Crystal  Space group  Case  Theory  Remark  Result
barium calcium cadmium arsenide BaCaCdAs2  Cmc2_1, No. 36  (100) surface plane, 4.4 Å thick film  MACE-MPA-0 (machine-learned potential)  -  surface energy per unit area 0.66 J/m2
PtHf2S4Se2  P3m1, No. 156  -  HSE06+D3(BJ)  -  E_form -1.35 eV atom⁻¹
Ru-Pt compound Ru3Pt5  P4/mmm, No. 123  (110) surface plane, 3.8 Å thick film  DFT (LDA)  doubtful: it includes the strain energy of another functional's geometry  surface energy per unit area 2.93 J/m2
orthorhombic VInO4  -  Al_V defect, 1 out of 6  DFT-PBEsol  doubtful: two programs disagree under PBEsol  substitution energy 4.17 eV
Cr-Ru compound CrRu5  Cm, No. 8  (010) surface plane, 4.0 Å thick film  DFT-r2SCAN  -  electronic DOS in a window of about ±0.2 eV centered on the Fermi energy 1.142 states/eV per atom
RuIr  Cm  Au substituting for Ru (site 5 of 5), 1 in 15  DFT-r2SCAN  -  electronic DOS in a window of about ±0.4 eV centered on the Fermi energy 0.937 states/eV per atom
FeMgRbCsH6  P3m1, No. 156  -  AM05  doubtful  effective mass of electrons 2.25 m₀
ordered RbNaCdTe1.5Se0.5  Pm, No. 6  -  SevenNet-0 (machine-learned potential)  -  bulk modulus K 10 GPa
La-Au-Ga compound LaAuGa2  R-3m, No. 166  Va_La^× defect, 32 atoms per supercell, pure elements as reference  DFT-HSE06  doubtful: it includes the strain energy of another functional's geometry  E_f 4.02 eV
InAl6P4As3  R3m  neutral P vacancy (site 1 of 4), 42-atom cell  DFT-PBEsol  doubtful: it relaxed to a cell whose proportions differ from the given one's by over 8%  total spin moment ms of the cell 0.750 Bohr magnetons; maximum site-projected spin moment 0.068 Bohr magnetons
Ti-Nb compound TiNb7  I4/mmm, No. 139  W_Nb defect (site 1 of 3), 1 out of 28  DFT-PBEsol  -  substitution energy -0.11 eV
potassium silver selenide KAgSe  P4/nmm, No. 129  (100) surface plane, 8.9 Å thick film  TM  -  IP 3.53 eV
chromium oxide Cr2O3  Immm, No. 71  (010) surface plane, 7.7 Å thick film  DFT-PBEsol  not the ground state  IP 4.03 eV
Sc-Ir-Pt compound Sc4Ir2Pt  R-3m, No. 166  Va_Sc^× defect (11-fold site), 28 atoms per supercell, pure elements as reference  DFT-r2SCAN  -  E_f 3.24 eV
rubidium potassium platinum oxide RbK2PtO4  I-4m2, No. 119  -  r²SCAN+D3(BJ)-ATM  doubtful: it includes the strain energy of another functional's geometry  E_form -1.16 eV atom⁻¹
ordered HfSnS1.5Se2.5  P3m1, No. 156  Bi_Se defect (site 3 of 5), 1 out of 15  r²SCAN+D3(BJ)  doubtful: the moment doesn't fit the electron count, so bands are partly filled on this k-mesh  total spin moment ms of the cell 0.750 Bohr magnetons; maximum site-projected spin moment 0.253 Bohr magnetons
ordered CdS0.2Te0.6Se0.2  Pm, No. 6  -  r²SCAN+SOC  doubtful: it includes the strain energy of another functional's geometry  alloy formation enthalpy from the Cm parent compounds Cd5STe4 and Cd5SSe4 7.592 meV per atom
YTiPt6  P4/mmm  neutral Pt vacancy (next to 8 Pt, 2 Ti and 2 Y), 32-atom cell  DFT-PBEsol  -  electronic DOS in a window of about ±0.4 eV centered on the Fermi energy 0.470 states/eV per atom
sodium lanthanum tungsten oxide Na5LaW4O16  I4_1/a, No. 88  Hg_Na defect (6-fold site), 1 out of 10  r²SCAN+rVV10  -  total spin moment ms of the cell 1 Bohr magnetons; maximum site-projected spin moment 0.425 Bohr magnetons
strontium oxide SrO2  Cmcm, No. 63  Ba_Sr defect, with 25% barium  DFT-HSE06  -  lattice parameter a 5.311 Å; unit-cell parameter b 8.299 Å; unit-cell edge length c 4.985 Å; mean distance between the dopant and its 8 nearest neighbours 2.649 Å; volume change per atom 5.463 %
ordered Pb4SnS4Te0.5Se0.5  Amm2, No. 38  -  DFT-PBEsol  doubtful: the cell and its end members may not have kept one structure  alloy formation enthalpy from the I4mm parent compounds Pb4SnS4Se and Pb4SnS4Te 5.294 meV per atom
In2GeS  I-42d  -  PET-OMAD-S (machine-learned potential)  -  E_form -0.21 eV atom⁻¹
lutetium molybdenum nitride LuMoN3  R3c, No. 161  -  SevenNet-0 (machine-learned potential)  -  volume per atom 12.8 A^3/atom
H2CoO2  P-3m1  -  rev-vdW-DF2  -  magnetization M 0.60 μB/atom
ScInN2  Pmmm  neutral In vacancy (site 1 of 2), 24-atom cell, from the pure elements  DFT-HSE06  doubtful: it includes the strain energy of another functional's geometry  E_f 5.73 eV
Ce-Ni-Sn compound Ce2Ni2Sn  Immm, No. 71  (001) surface plane, 3.9 Å thick film  v2-sregTM  -  theoretical band gap 0.00 eV
alpha-Ga2O3  -  Fe_Ga defect, 1 out of 16  DFT-PBEsol  -  total spin moment ms of the cell 5 Bohr magnetons; maximum site-projected spin moment 3.849 Bohr magnetons
SiS2  Pna2_1, No. 33  (010) surface plane, 11.6 Å thick film  DFT-HSE06  -  average nearest-neighbor distance ⟨dNN⟩ 2.080 Å; film thickness (nucleus to nucleus) 11.38 Å; minimum nearest-neighbour distance 1.934 Å
ordered Sc0.8In0.2N  R-3m, No. 166  Va_Sc^× defect (site 2 of 2), 30 atoms per supercell, pure elements as reference  SevenNet-0 (machine-learned potential)  -  E_f 7.50 eV
WLi3O3F3  R3, No. 146  -  DFT-HSE06  -  theoretical band gap 5.82 eV
barium indium nitride Ba9In4N  P-1, No. 2  Va_Ba^× defect (3-fold site), supercell size: 28 atoms  rev-vdW-DF2  -  electronic DOS in a window of about ±0.4 eV centered on the Fermi energy 1.040 states/eV per atom
zirconium telluride ZrTe  P-6m2, No. 187  Ca_Zr defect, with 5.56% calcium  DFT-HSE06  -  electronic DOS in a window of about ±0.4 eV centered on the Fermi energy 0.267 states/eV per atom